Computed values

According to r2SCAN+rVV10, PtCuCl4 (C2/c) has an electron effective mass m* of 8.20 m_e.

According to r2SCAN+rVV10, V2O5 (Cmcm) has an electron effective mass m* of 3.60 m_e.

According to DFT-r2SCAN, rubidium dihydrogen phosphite (P21/c) has an electron effective mass m* of 2.30 m_e.

According to DFT-r2SCAN, ZnEuIO6 (P312) has an electron effective mass m* of 7.70 m_e.